Calculated properties

compound & space group & system & method & remark & result \\
\hline
InGaZnO4 & P2/m & Li on Zn's site next to N on O's site, Ga and Zn ordered in rows, charge +3, spin 1/2, on the O site with 2 Ga and 2 Zn at a mean 1.99 Å, about C1 symmetry, nucleus: Ga with 5 O at 1.84 to 2.11 Å, 2.67 Å from the atom with the most spin & DD-PBE0 on HSE06 geometries & - & ⁶⁹Ga quadrupole coupling constant 28.5 MHz; spin density integrated over the atom's Voronoi cell 0.007 electrons \\
SiO2 (amorphous, dried, strained and exposed Si, free OH: 1.4/nm²) & - & Cl atom (bonded to Si of the surface) of reacted Si2Cl6 (split into Cl5Si2 (on O) and Cl (on Si)), coverage 0.69 per nm² & PBEsol ΔSCF on r²SCAN+rVV10 geometries & its lab check passed, but had no case like this; one small patch, and a learned potential made the glass; the surface is metastable, as it has a lower form; other products may be lower & Cl 2p3/2 core ionization energy (relative to the vacuum level of the surface with no adsorbate, calibrated using one experimental peak) 205.87 eV \\